With rev-vdW-DF2, we obtain for Au on W's site in free-standing monolayer 2H-WSe2 (remark: a lower bound, as the guest's own compounds aren't counted; not checked against measurements) a ΔEf, neutral charge state, W-rich, Au supplied by fcc Au of 5.34 eV and a ΔEf, neutral charge state, Se-rich, Au supplied by fcc Au of 3.85 eV.
With r²SCAN+rVV10, we obtain for Si_Mo defect in a free-standing 2H-MoS₂ monolayer (remark: a lower bound, as the guest's own compounds aren't counted; not checked against measurements) an E_form of the neutral defect, Mo-rich, Si reference: diamond-structure bulk of 4.18 eV and an E_form of the neutral defect, S-rich, Si reference: diamond-structure bulk of 1.41 eV.
With r²SCAN+rVV10, we obtain for Ta_W–H_ad complex in free-standing monolayer 2H-WS₂ (remark: the same atoms are lower as another defect; a lower bound, as the guest's own compounds aren't counted; not checked against measurements) an energy of formation of the uncharged defect in tungsten-rich conditions, with tantalum referred to body-centred cubic Ta and hydrogen to gaseous H₂ of -0.27 eV and an energy of formation of the uncharged defect in sulfur-rich conditions, with tantalum referred to body-centred cubic Ta and hydrogen to gaseous H₂ of -2.82 eV.